- Cs3ZnH5 (space group I4/mcm): r2SCAN mean Bader charge on cesium atoms 0.79 e, mean Bader charge on zinc atoms 0.60 e, mean Bader charge on hydrogen atoms -0.59 e